Cu2SnCl6 (R3), sheet, 1 layer
functional: DFT (LDA)
electron effective mass: 0.49 electron masses

Zr4FeNi (I422, no. 97), Cu replacing Fe, 1 in 4
functional: PET-OMat-S (machine-learned potential)
substitution energy: 0.12 eV